FeMoSe<sub>4</sub>Cl (P4/nmm) was studied in sX-LDA, where its theoretical E<sub>gap</sub> equals 0.00 eV.

Within r2SCAN meta-GGA, Gd2Co2B3C (P1) (at 3 GPa) is found to have a theoretical E<sub>gap</sub> of 0.00 eV.